Calculated properties

hexagonal SiC (space group P63mc), Si-site As at the Si-core 90° partial (Shockley type, basal plane), 4H polytype, Burgers vector 1/3⟨1-100⟩, line along ⟨11-20⟩, glide plane (0001), core structure: glide set, with the single-period reconstruction, one defect per 12.3 Å of line by HSE06 on r²SCAN geometries (remark: the same calculation in r2SCAN missed its lab check in Si) -> binding energy to the dislocation (positive if they attract, charge +1) 0.82 eV
cubic ZnSe (space group F-43m), interstitial Cu at the perfect screw dislocation, Burgers vector 1/2⟨110⟩, line along ⟨110⟩, lowest core structure found, one defect per 16.0 Å of line by HSE06 on r²SCAN geometries (remark: the same calculation in r2SCAN missed its lab check in Si; the core shifts or is rebuilt, so it depends on the defects' spacing) -> binding energy to the dislocation (positive if they attract, Fermi level 0.13 eV above the valence band) 0.90 eV, binding energy to the dislocation (positive if they attract, Fermi level 2.31 eV above the valence band) 1.39 eV
hexagonal AlN (space group P63mc), interstitial C atom at an edge-type threading dislocation (a-type), Burgers vector 1/3⟨11-20⟩, line along [0001], glide plane (1-100), core structure: 4 ring, one defect per 10.0 Å of line by HSE06 on r²SCAN geometries (remark: the same calculation in r2SCAN missed its lab check in Si; the clean core has a lower form, which was corrected for; the core shifts or is rebuilt, so it depends on the defects' spacing) -> binding energy to the dislocation (positive if they attract, Fermi level 0.5 eV above the valence band) 5.35 eV, binding energy to the dislocation (positive if they attract, Fermi level 3.72 eV above the valence band) 5.89 eV
cubic GaAs (space group F-43m), antimony on the arsenic sublattice at the Ga-core 90° Shockley partial dislocation, Burgers vector 1/6⟨112⟩, line along ⟨110⟩, glide plane (111), core structure: glide set, with the double-period reconstruction, one defect per 16.0 Å of line by DFT-r2SCAN (remark: this method missed its lab check in Si) -> binding energy to the dislocation (positive if they attract, charge 0) 0.42 eV